Relaxed structures from a DFT study of randomly placed Ga atoms on Si sites in TiSi2 (Fddd); 2.9 per 100 lattice sites, or 4% of the Si sites

They can include metastable forms, forms that only their symmetry keeps from distorting, and reference structures, such as a clean host or a free molecule. Many lattices were held, and may come from another functional. Learned potentials proposed many of the starting structures, and made any amorphous part.

A periodic cell (6 Ga, 134 Si and 70 Ti atoms), relaxed in PBEsol with the lattice free:
210
Lattice="-4.768 -12.2877 4.2533 4.7746 4.1047 12.793 -11.9352 8.2021 4.2661" pbc="T T T"
Ti -3.604 -2.062 2.096
Si -1.159 -0.691 2.112
Si -3.573 0.663 2.145
Si -1.205 -3.379 2.158
Si -4.776 -10.933 4.216
Ti -4.769 -8.187 4.258
Si -2.384 -6.869 4.264
Si -4.776 -5.438 4.267
Ti -7.162 -4.095 4.268
Ti -2.385 -4.146 4.276
Si -4.762 -2.752 4.261
Ga -2.391 -1.365 4.259
Si -7.167 -1.341 4.258
Ti -4.81 0.017 4.265
Ti 0.008 0.012 4.297
Si -7.178 1.344 4.271
Si -2.4 1.389 4.255
Si -9.55 2.759 4.267
Si -4.796 2.753 4.291
Ti -7.162 4.102 4.263
Si -9.542 5.442 4.261
Ti -5.959 -10.233 6.372
Ga -8.359 -8.865 6.385
Si -3.568 -8.869 6.389
Si -10.723 -7.483 6.376
Si -5.975 -7.477 6.395
Ti -8.348 -6.085 6.386
Ti -3.573 -6.134 6.392
Si -10.737 -4.794 6.378
Si -5.956 -4.792 6.394
Si -1.184 -4.806 6.404
Si -8.349 -3.366 6.385
Si -3.568 -3.373 6.389
Ti -1.179 -2.053 6.43
Ti -10.734 -2.038 6.382
Ti -5.972 -2.041 6.389
Si -13.125 -0.698 6.393
Si -8.355 -0.697 6.391
Si -3.607 -0.691 6.411
Si -10.739 0.716 6.396
Si -5.978 0.716 6.402
Si -1.209 0.689 6.387
Ti -13.125 2.052 6.404
Ti -8.359 2.054 6.401
Ti -3.587 2.056 6.403
Ti 1.166 2.062 6.404
Si -10.741 3.383 6.406
Si -5.973 3.401 6.398
Si -1.192 3.394 6.406
Si -8.35 4.809 6.395
Si -3.585 4.81 6.406
Ti -10.733 6.098 6.405
Ti -5.963 6.153 6.389
Si -4.759 -9.54 8.504
Ti -2.376 -8.182 8.526
Si -9.53 -6.858 8.503
Si -4.764 -6.847 8.522
Si -11.919 -5.433 8.51
Si -7.149 -5.426 8.521
Si -2.382 -5.431 8.526
Ti -14.293 -4.1 8.459
Ti -9.534 -4.091 8.505
Ti -4.766 -4.083 8.523
Si -11.924 -2.756 8.503
Si -7.156 -2.749 8.517
Si -2.382 -2.73 8.549
Si -14.324 -1.358 8.523
Si 0.011 -1.352 8.518
Si -9.543 -1.337 8.516
Si -4.776 -1.333 8.522
Ti -11.929 0.001 8.525
Ti -7.165 0.008 8.526
Ti -2.409 0.017 8.501
Si -9.547 1.347 8.529
Si -4.782 1.347 8.531
Si -0.018 1.332 8.549
Si 2.405 2.735 8.531
Si -11.931 2.762 8.533
Si -7.16 2.762 8.529
Si -2.394 2.766 8.527
Ti -9.546 4.107 8.528
Ti -4.779 4.106 8.528
Ti -0.003 4.1 8.534
Si -11.948 5.45 8.545
Si -7.158 5.444 8.519
Si -2.39 5.446 8.532
Si -9.543 6.885 8.528
Ti -7.139 -8.175 8.557
Ti -5.962 -6.14 10.65
Si -13.132 -4.79 10.625
Si -8.349 -4.794 10.644
Ga -15.491 -3.412 10.637
Si -10.725 -3.375 10.624
Si -5.966 -3.38 10.648
Ti -13.089 -2.022 10.639
Ti -8.342 -2.037 10.644
Si -3.573 -7.478 10.656
Ti -1.184 -6.14 10.657
Si -3.577 -4.802 10.654
Si -1.188 -3.4 10.658
Ti -3.604 -2.053 10.666
Ti 1.227 -2.049 10.659
Si -10.728 -0.695 10.656
Si -5.964 -0.693 10.653
Ga -1.194 -0.663 10.672
Si -13.118 0.72 10.655
Si -8.349 0.719 10.657
Si -3.57 0.717 10.655
Si 1.173 0.721 10.69
Ti -10.735 2.05 10.661
Ti -5.967 2.057 10.659
Ti -1.201 2.11 10.663
Si -8.353 3.386 10.657
Si -3.586 3.404 10.658
Si 1.195 3.403 10.658
Si -10.74 4.806 10.662
Si -5.966 4.818 10.655
Si -1.192 4.827 10.666
Ti -8.351 6.103 10.657
Ti -3.584 6.161 10.66
Si -10.73 7.496 10.68
Si -5.986 7.523 10.661
Ga -8.361 8.867 10.651
Ti -11.902 -4.096 12.729
Si -2.383 -6.848 12.783
Si -9.542 -5.43 12.781
Si -4.773 -5.431 12.777
Si 0.006 -5.412 12.781
Ti -7.156 -4.088 12.774
Ti -2.385 -4.087 12.781
Si -9.533 -2.753 12.762
Si -14.306 -2.712 12.779
Si -4.777 -2.749 12.789
Si -0.004 -2.721 12.783
Si -11.933 -1.352 12.788
Si -7.152 -1.332 12.778
Si -2.404 -1.346 12.82
Ti -9.54 0.005 12.787
Ti -4.774 0.012 12.786
Ti 0.015 0.022 12.848
Si -7.156 1.349 12.787
Si -2.379 1.339 12.783
Si 2.391 1.348 12.806
Si -11.927 1.353 12.791
Si -9.542 2.763 12.788
Si -4.773 2.767 12.785
Si -0.004 2.777 12.788
Ti -11.93 4.107 12.797
Ti -7.159 4.103 12.784
Ti -2.391 4.112 12.789
Ti 2.386 4.103 12.79
Si -9.543 5.44 12.795
Si -4.778 5.446 12.787
Si 0.012 5.475 12.807
Si -7.169 6.858 12.783
Si -2.383 6.868 12.789
Ti -9.587 8.186 12.847
Ti -4.748 8.191 12.792
Ga -7.147 9.592 12.806
Si -1.188 -7.474 14.912
Ti -3.582 -6.129 14.905
Si -5.968 -4.79 14.902
Si -1.19 -4.788 14.912
Si -8.347 -3.37 14.903
Si -3.574 -3.377 14.906
Si 1.195 -3.384 14.917
Ti -10.682 -2.008 14.874
Ti -5.961 -2.036 14.915
Ti -1.191 -2.042 14.932
Si -13.107 -0.686 14.928
Si -8.336 -0.689 14.914
Si -3.577 -0.688 14.922
Si 1.201 -0.707 14.941
Si -10.725 0.732 14.912
Si -5.958 0.724 14.914
Si -1.203 0.718 14.939
Ti -8.343 2.064 14.915
Ti -3.582 2.061 14.916
Si -10.731 3.405 14.924
Si -5.964 3.403 14.917
Si -1.202 3.394 14.918
Si -8.342 4.82 14.921
Si -3.589 4.814 14.92
Ti -1.221 6.139 14.934
Ti -5.965 6.157 14.921
Si -8.337 7.525 14.936
Si -3.578 7.498 14.929
Si -5.95 8.899 14.957
Ti -8.37 10.265 14.975
Si -2.372 -5.435 17.014
Ti -4.787 -4.073 17.003
Si -7.157 -2.742 17.042
Si -9.544 -1.327 17.04
Si -4.771 -1.325 17.043
Ti -7.151 0.019 17.039
Ti -11.928 0.07 17.042
Si -9.534 1.362 17.04
Si -4.771 1.356 17.047
Si -7.157 2.775 17.048
Si -2.397 -2.754 17.063
Ti -9.541 4.12 17.052
Ti -4.776 4.109 17.054
Si -7.156 5.455 17.06
Si -9.541 6.873 17.066
Ti -7.158 8.212 17.082
Si -7.14 10.97 17.078
Ti -8.342 -2.027 19.177
Si -10.747 -0.698 19.154
Si -8.338 0.729 19.159
Ti -10.73 2.065 19.163

A periodic cell (6 Ga, 134 Si and 70 Ti atoms), relaxed in PBEsol with the lattice free:
210
Lattice="-11.9213 -4.1003 -0.0017 2.3823 -12.292 8.5334 -2.3787 8.1899 12.7922" pbc="T T T"
Ti -10.737 -6.145 2.138
Si -8.349 -4.805 2.131
Si -10.729 -3.389 2.128
Si -5.965 -3.377 2.149
Si -1.202 -3.386 2.149
Ti -8.343 -2.045 2.127
Ti -3.582 -2.046 2.138
Si -5.958 -0.701 2.142
Si -1.197 -0.704 2.13
Si -9.531 -2.763 4.249
Si -11.923 -1.344 4.246
Ti -9.54 -8.196 4.273
Ti -4.751 -8.177 4.315
Si -7.149 -6.864 4.255
Si -2.381 -6.858 4.269
Si -9.535 -5.447 4.264
Si -4.767 -5.433 4.279
Si -0.002 -5.443 4.272
Ti -11.918 -4.104 4.256
Ti -7.154 -4.1 4.27
Ti -2.383 -4.097 4.278
Si -4.766 -2.757 4.271
Si -0.002 -2.759 4.269
Si -7.152 -1.346 4.267
Si -2.384 -1.345 4.268
Ti -4.76 0.001 4.265
Si -2.378 1.335 4.25
Ti -10.744 -2.062 6.345
Si -8.344 -11.585 6.408
Ti -10.733 -10.247 6.407
Ti -5.983 -10.226 6.41
Ti -1.162 -10.228 6.406
Si -8.35 -8.901 6.405
Si -3.568 -8.882 6.414
Si 1.198 -8.9 6.403
Si -10.733 -7.49 6.401
Si -5.968 -7.482 6.413
Si -1.186 -7.483 6.403
Ti -8.347 -6.148 6.399
Ti -3.575 -6.145 6.403
Si -10.731 -4.813 6.388
Si -5.963 -4.803 6.401
Si -1.189 -4.807 6.401
Si -8.355 -3.38 6.407
Si -3.577 -3.393 6.402
Ti -5.958 -2.054 6.401
Ti -1.194 -2.056 6.396
Si -8.327 -0.697 6.368
Si -3.572 -0.723 6.393
Si -10.714 0.678 6.405
Si -5.954 0.705 6.386
Si -1.189 0.704 6.387
Ti -3.575 1.995 6.381
Si -1.204 3.387 6.375
Si -9.538 -15.05 8.528
Si -7.154 -13.636 8.53
Si -2.397 -13.614 8.528
Ti -9.535 -12.297 8.529
Ti 0.001 -12.29 8.531
Si -7.154 -10.96 8.537
Si -4.759 -9.558 8.528
Si -9.54 -9.542 8.535
Si 0.004 -9.535 8.536
Ti -7.153 -8.203 8.535
Ti -2.378 -8.189 8.532
Si -9.537 -6.871 8.529
Si -4.768 -6.857 8.531
Si 0.005 -6.855 8.53
Si -11.921 -5.447 8.525
Si -7.152 -5.444 8.534
Si -2.383 -5.442 8.531
Ti -9.538 -4.15 8.528
Ti -4.767 -4.104 8.528
Ti 0.002 -4.104 8.531
Si -11.903 -2.756 8.502
Si -7.164 -2.759 8.533
Si -2.38 -2.765 8.526
Ga -9.536 -1.373 8.52
Si -4.764 -1.355 8.529
Ti -11.949 0.012 8.519
Ti -7.119 0.003 8.514
Ti -2.379 -0.004 8.521
Si -4.758 1.329 8.518
Si -9.525 1.384 8.533
Si -7.132 2.741 8.495
Si -2.401 2.768 8.499
Ti -4.784 -12.298 8.57
Si -2.369 -10.935 8.556
Ti -4.784 4.087 8.569
Si -10.739 -0.695 10.648
Si -8.341 0.653 10.628
Ti -1.214 2.033 10.611
Si -8.342 -13.003 10.656
Si -5.962 -11.58 10.674
Si -1.194 -11.584 10.664
Ti -8.345 -10.245 10.663
Ti -3.578 -10.238 10.673
Ti 1.192 -10.239 10.659
Si -10.73 -8.903 10.664
Si -5.957 -8.902 10.659
Si -1.193 -8.899 10.653
Si -8.344 -7.491 10.662
Si -3.574 -7.492 10.661
Si 1.202 -7.483 10.654
Ti -10.728 -6.151 10.662
Ti -5.96 -6.151 10.659
Ti -1.188 -6.148 10.655
Si -8.343 -4.813 10.665
Si -3.573 -4.806 10.656
Si -10.727 -3.372 10.663
Si -5.953 -3.396 10.656
Si -1.187 -3.393 10.661
Ti -8.327 -2.072 10.698
Ti -3.569 -2.058 10.656
Si -5.953 -0.719 10.663
Si -1.187 -0.717 10.655
Si -13.119 0.677 10.679
Si -3.566 0.698 10.656
Ti -10.754 2.03 10.668
Ti -5.932 2.025 10.655
Ga -8.338 3.399 10.662
Si -3.574 3.382 10.671
Si -5.977 4.8 10.682
Ti -3.584 6.142 10.675
Ti 0.016 -8.205 12.749
Ti -9.526 0.016 12.748
Ti -7.154 -12.295 12.788
Si -9.531 -10.96 12.794
Si -4.764 -10.954 12.795
Si -7.151 -9.54 12.792
Si -2.372 -9.523 12.802
Ti -9.534 -8.208 12.792
Ti -4.768 -8.202 12.79
Si -7.152 -6.859 12.789
Si -2.4 -6.847 12.765
Si -0.003 -5.466 12.806
Si -9.533 -5.444 12.796
Si -4.768 -5.445 12.782
Ti -11.916 -4.153 12.793
Ti -7.15 -4.1 12.787
Ti -2.378 -4.102 12.786
Si -4.757 -2.761 12.782
Si 0.005 -2.778 12.792
Si -9.547 -2.733 12.822
Ga -11.927 -1.381 12.791
Si -7.128 -1.353 12.78
Si -2.381 -1.346 12.791
Ti -4.756 0.002 12.794
Si -2.368 1.343 12.789
Si -11.929 1.356 12.803
Si -7.166 1.351 12.788
Si -9.556 2.746 12.818
Si -4.767 2.755 12.8
Ti -11.923 4.098 12.79
Ti -7.139 4.1 12.843
Ti -2.412 4.11 12.81
Si -9.526 5.417 12.787
Si -4.775 5.434 12.802
Si -2.386 6.853 12.797
Ti -10.705 -10.242 14.934
Ti -5.959 -10.246 14.92
Si -8.34 -8.912 14.917
Si -3.561 -8.894 14.931
Si -10.722 -7.492 14.925
Si -5.953 -7.493 14.918
Ga -1.192 -7.521 14.927
Ti -8.341 -6.159 14.93
Ti -3.6 -6.131 14.923
Si -10.723 -4.82 14.933
Si -5.964 -4.807 14.913
Si -1.186 -4.787 14.925
Si -8.34 -3.417 14.928
Si -3.559 -3.386 14.912
Ti -5.924 -2.065 14.919
Ti -1.183 -2.047 14.922
Ga -8.339 -0.682 14.934
Si -3.57 -0.71 14.932
Si -10.724 0.674 14.912
Si -5.967 0.695 14.934
Si -1.182 0.713 14.919
Ti -3.575 2.042 14.931
Ti -8.338 2.088 14.936
Si -5.947 3.383 14.944
Ti -10.741 -2.077 14.98
Si -13.127 -0.703 14.955
Ti -7.166 -8.182 17.021
Si -2.375 -5.464 17.05
Ti -4.748 -4.11 17.01
Si -7.176 -2.72 17.023
Si -9.535 -9.531 17.064
Si -9.534 -6.857 17.062
Si -4.778 -6.877 17.068
Si 0.008 -6.841 17.094
Si -11.919 -5.452 17.06
Si -7.146 -5.42 17.064
Ti -9.54 -4.1 17.061
Ti 0.006 -4.1 17.058
Si -11.927 -2.765 17.08
Si -2.375 -2.77 17.054
Si -9.551 -1.354 17.095
Si -4.768 -1.364 17.076
Ti -2.377 -0.008 17.063
Si -10.729 -8.907 19.194
Si -8.332 -7.495 19.19
Ti -10.724 -6.151 19.193
Ti -5.963 -6.146 19.194
Si -8.331 -4.799 19.196
Si -3.585 -4.801 19.182
Ga -5.956 -3.408 19.185
Si -1.187 -3.395 19.191

A periodic cell (6 Ga, 134 Si and 70 Ti atoms), relaxed in PBEsol with the lattice free:
210
Lattice="-11.9336 0.0024 -4.2618 -2.3875 -12.2977 8.5328 -2.3919 8.197 12.7957" pbc="T T T"
Ti -10.738 -2.061 -2.133
Si -8.352 -0.714 -2.132
Si -10.726 0.701 -2.106
Si -11.938 -5.436 -0.014
Ti -9.563 -4.095 -0.042
Si -11.934 -2.753 0.003
Si -7.174 -2.787 0.013
Si -4.783 -1.353 0
Si -9.553 -1.338 -0.001
Ti -7.162 -0.051 0.004
Ti -2.413 -0.07 -0.012
Ti -11.935 0.01 0.012
Si -9.535 1.355 -0.003
Si -13.136 -7.494 2.098
Ti -10.744 -6.151 2.092
Si -13.107 -4.807 2.146
Ga -8.345 -4.77 2.139
Si -10.719 -3.384 2.123
Si -5.977 -3.399 2.142
Ti -13.123 -2.044 2.139
Ti -8.347 -1.993 2.135
Ti -3.575 -2.048 2.129
Si -10.736 -0.699 2.136
Si -5.96 -0.707 2.131
Si -1.178 -0.688 2.123
Si -13.125 0.713 2.147
Si -8.339 0.736 2.126
Si -3.561 0.727 2.115
Ti -10.741 2.054 2.144
Ti -5.95 2.041 2.173
Si -13.122 3.396 2.152
Si -11.956 -9.566 4.245
Ti -4.752 -0.001 4.228
Ti -9.528 -8.212 4.261
Ga -11.926 -6.817 4.279
Si -7.163 -6.831 4.259
Si -9.574 -5.454 4.29
Si -4.768 -5.441 4.274
Ti -7.135 -4.087 4.318
Ti -2.38 -4.1 4.267
Ti -11.933 -4.036 4.269
Si -9.527 -2.764 4.257
Si -4.762 -2.762 4.264
Si -11.931 -1.323 4.267
Si -7.144 -1.323 4.283
Si -2.381 -1.344 4.263
Ti -9.546 0.006 4.266
Si -11.935 1.349 4.274
Si -2.393 1.336 4.293
Si -7.181 1.36 4.257
Si -4.782 2.738 4.3
Si -9.554 2.763 4.269
Ti -11.939 4.112 4.281
Ti -7.166 4.111 4.283
Si -8.369 -11.583 6.409
Ti -10.756 -10.259 6.352
Ti -5.987 -10.267 6.353
Si -13.132 -8.899 6.382
Si -8.332 -8.9 6.374
Si -3.561 -8.912 6.374
Si -10.718 -7.529 6.442
Si -5.953 -7.519 6.402
Ti -8.348 -6.153 6.411
Ti -13.154 -6.145 6.448
Ti -3.572 -6.148 6.405
Si -10.755 -4.821 6.393
Si -5.957 -4.827 6.416
Si -13.137 -3.384 6.405
Si -8.363 -3.396 6.413
Si -3.571 -3.391 6.402
Ti -10.743 -2.053 6.394
Ti -5.967 -2.104 6.402
Si -13.13 -0.704 6.398
Si -8.345 -0.701 6.409
Si -3.59 -0.703 6.394
Si -10.743 0.71 6.401
Ga -5.968 0.677 6.406
Ti -13.131 2.051 6.404
Ti -8.385 2.067 6.402
Ti -3.558 2.065 6.423
Si -10.751 3.397 6.402
Si -5.973 3.414 6.41
Si -13.135 4.815 6.406
Si -8.362 4.815 6.406
Ti -10.748 6.153 6.402
Si -7.161 -10.95 8.532
Ga -2.411 -10.923 8.536
Ga -9.552 -9.572 8.534
Ga -4.77 -9.584 8.542
Ti -7.159 -8.168 8.539
Ti -2.391 -8.143 8.518
Si -9.559 -6.831 8.541
Si -4.777 -6.829 8.537
Si -11.942 -5.435 8.547
Si -7.166 -5.433 8.539
Si -2.372 -5.421 8.542
Ti -14.327 -4.097 8.534
Ti -9.557 -4.097 8.537
Ti -4.774 -4.087 8.536
Si -11.938 -2.757 8.53
Si -7.168 -2.763 8.539
Si -2.39 -2.75 8.532
Si -14.325 -1.342 8.53
Si -9.555 -1.344 8.532
Si -4.788 -1.328 8.523
Ti -11.939 0.002 8.531
Ti -2.387 0.004 8.534
Si -14.323 1.34 8.531
Si -9.552 1.332 8.534
Si -7.155 2.728 8.524
Si -11.941 2.756 8.528
Si -2.384 2.76 8.546
Ti -14.327 4.095 8.53
Ti -9.55 4.092 8.528
Ti -4.776 4.1 8.536
Si -11.938 5.435 8.529
Si -7.165 5.433 8.533
Si -2.392 5.443 8.539
Si -14.323 6.834 8.534
Si -9.546 6.852 8.532
Si -14.311 -9.534 8.559
Ti -11.967 -8.176 8.551
Si -14.338 -6.853 8.553
Ti -7.181 -0.009 8.576
Si -4.761 1.349 8.563
Si -13.137 3.386 10.649
Si -10.759 -8.887 10.697
Si -5.989 -8.896 10.707
Si -13.139 -7.481 10.685
Si -8.372 -7.511 10.668
Si -3.599 -7.504 10.666
Ti -10.75 -6.14 10.674
Ti -5.98 -6.148 10.67
Si -13.137 -4.798 10.67
Si -8.362 -4.806 10.667
Si -3.589 -4.808 10.666
Si -10.747 -3.385 10.666
Si -5.974 -3.391 10.666
Ti -13.13 -2.047 10.659
Ti -8.36 -2.047 10.665
Ti -3.588 -2.047 10.662
Si -10.746 -0.706 10.664
Si -5.966 -0.707 10.672
Si -13.127 0.71 10.661
Si -8.362 0.71 10.675
Si -3.583 0.707 10.666
Ti -10.748 2.045 10.653
Ti -5.974 2.043 10.67
Si -8.355 3.387 10.659
Si -3.585 3.39 10.666
Si -10.741 4.798 10.653
Si -5.977 4.798 10.664
Ti -8.365 6.136 10.667
Ti -3.592 6.143 10.668
Si -5.988 7.479 10.653
Ti -3.58 -10.245 10.751
Ti -4.776 -8.2 12.82
Si -7.169 -6.86 12.802
Si -11.942 -6.849 12.808
Si -14.331 -5.435 12.811
Si -9.552 -5.44 12.802
Si -4.783 -5.441 12.803
Ti -11.936 -4.096 12.797
Ti -7.165 -4.1 12.797
Si -14.318 -2.757 12.784
Si -9.55 -2.761 12.793
Si -4.777 -2.763 12.793
Si -11.941 -1.34 12.795
Si -7.163 -1.349 12.795
Ti -14.319 0.003 12.784
Ti -9.548 -0.007 12.797
Ti -4.773 -0.005 12.795
Si -7.159 1.333 12.793
Si -11.923 1.356 12.794
Si -9.534 2.739 12.77
Si -4.778 2.751 12.795
Ti -7.163 4.092 12.797
Si -4.782 5.416 12.795
Si -5.974 -7.483 14.941
Ti -8.362 -6.148 14.934
Ti -3.591 -6.146 14.942
Si -15.533 -4.781 14.944
Si -10.746 -4.805 14.929
Si -5.977 -4.807 14.929
Si -13.135 -3.383 14.923
Si -8.36 -3.392 14.926
Si -3.585 -3.387 14.925
Ti -10.743 -2.051 14.918
Ti -5.971 -2.054 14.918
Ti -15.506 -2.048 14.882
Si -13.14 -0.69 14.932
Si -8.353 -0.714 14.922
Si -3.581 -0.71 14.921
Si -10.739 0.693 14.924
Si -5.963 0.703 14.922
Ti -8.327 2.028 14.925
Ti -3.586 2.043 14.919
Si -5.968 3.388 14.931
Si -3.584 4.807 14.924
Si -11.935 -2.762 17.045
Si -7.161 -2.758 17.045
Si -9.554 -1.341 17.046
Si -4.784 -1.346 17.043
Ti -7.164 0.002 17.047
Si -7.169 -5.445 17.065
Ti -14.303 -4.115 17.067
Ti -9.555 -4.097 17.061
Ti -4.777 -4.098 17.056
Si -4.776 1.343 17.056
Si -6.006 -3.398 19.174
